DFT results

PET-MAD-S 1.6 (machine-learned potential) gives dihafnium selenide (Hf<sub>2</sub>Se) (#194) a bulk modulus B of 103 GPa.
HSE06+D3 gives As2Se3 (C2/m) (remark: doubtful) an orientationally averaged effective hole mass (harmonic average) of 0.465 m₀.